At the HISS level, a neutral missing rubidium atom in trigonal Rb$_2$LiVBr$_6$ in P-3m1 (calculated in a cell of 30 atoms) shows a net spin moment of the cell of 5.093 μB and a largest spin moment on one atom of 1.911 μB.
According to DFT-PBEsol, a neutral nitrogen-on-carbon antisite defect in orthorhombic NaHCN$_2$ in Pbcm (calculated in a cell of 40 atoms) has a net spin moment of the cell of 1 μB and a largest spin moment on one atom of 0.235 μB.
According to r²SCAN+rVV10, neutral carbon at an interstitial site in cubic MnCo$_7$ in Fm-3m (calculated in a cell of 32 atoms) (remark: doubtful) has a net spin moment of the cell of 61.71 μB.
According to DFT-r2SCAN, a scandium substitutional on strontium in orthorhombic SrH$_2$O$_2$ in Pnma (on 1 of 8 sublattice sites) has a net spin moment of the cell of 1 μB and a largest spin moment on one atom of 0.036 μB.
At the DFT-PBEsol level, a neutral I interstitial in EuBrI in Pnma (24-atom cell) shows a net spin moment of the cell of 55 μB and a largest spin moment on one atom of 6.845 μB.
According to DFT (LDA), a neutral Ga vacancy (site 1 of 2) in InGa3N4 in Pmm2 (32-atom cell) has a net spin moment of the cell of 2.994 μB and a largest spin moment on one atom of 0.240 μB.
At the r²SCAN+D3(BJ) level, Cd substituting for Al (site 1 of 3) in In2Ga3Al3N8 in R3m (16.7% Cd) (remark: doubtful: the moment doesn't fit the electron count, so bands are partly filled on this k-mesh) shows a net spin moment of the cell of 0.605 μB and a largest spin moment on one atom of 0.391 μB.
At the DFT-PBEsol level, a neutral missing lead atom (site 1 of 2) in rhombohedral NaAlPb$_2$O$_6$ in R3 (calculated in a cell of 40 atoms) shows a net spin moment of the cell of 4.001 μB and a largest spin moment on one atom of 0.532 μB.
According to TASK, a neutral Cr vacancy in AuCr4GaS8 in F-43m (28-atom cell) (remark: not the ground state) has a net spin moment of the cell of 18 μB and a largest spin moment on one atom of 3.332 μB.
According to PBEsol+U, a neutral barium interstitial in monoclinic Ba$_2$VPO$_7$ in Cm (calculated in a cell of 33 atoms) has a net spin moment of the cell of 2 μB and a largest spin moment on one atom of 0.924 μB.
According to DFT-PBEsol, a neutral missing yttrium atom (site 1 of 2) in monoclinic Y$_2$Sc$_3$AlN$_6$ in C2 (calculated in a cell of 48 atoms) (remark: doubtful) has a net spin moment of the cell of 0.196 μB and a largest spin moment on one atom of 0.037 μB.
According to TM, Pb substituting for In in Fr2AgInCl6 in Fm-3m (1 in 4) (remark: doubtful) has a net spin moment of the cell of 0.250 μB and a largest spin moment on one atom of 0.029 μB.